When Mg₄SnGeSi₂N₈ (P1, triclinic) is calculated with DFT-PBEsol, the average distance from Sn to its 4 nearest neighbors is 2.040 Å.
When SnGe2Si21 (Cm) is calculated with DFT-PBEsol, the average distance from Sn to its 4 nearest neighbors is 2.539 Å and the average distance from Ge to its 4 nearest neighbors is 2.377 Å.
We ran DFT-PBE on ZrSn₂GeSi₂N₈ (Pm, monoclinic) and found that its average distance from Sn to its 4 nearest neighbors is 2.046 Å and its average distance from Zr to its 4 nearest neighbors is 2.026 Å.
When SnGe₂Si₅ (Amm2, orthorhombic) is calculated with DFT-r2SCAN, the average distance from Sn to its 4 nearest neighbors is 2.538 Å.
We ran DFT-PBE on Mg2SnSiN4 (P21) and found that its average distance from Sn to its 4 nearest neighbors is 2.076 Å.
When Sn₃GeSi₂N₈ (Pm, monoclinic) is calculated with DFT-PBEsol, the average distance from Sn to its 4 nearest neighbors is 2.024 Å.
We ran DFT-PBE on Sn₂GeSi₂₁ (Cmm2, orthorhombic) and found that its average distance from Sn to its 4 nearest neighbors is 2.584 Å.
When Si₅C₃Sn₂ (Cm, monoclinic) is calculated with DFT-r2SCAN, the average distance from Sn to its 4 nearest neighbors is 2.679 Å.